Simulation summary

With hybrid DFT (HSE06), we obtain for ordered Cd₀.₂₅Zn₀.₇₅Te (space group I-42m) a calculated E_gap of 2.0 eV.

Calculations on Hf₉ZrInGa₃C₆Sb (space group P3m1) with DFT-PBEsol yield a calculated E_gap of 0.0 eV.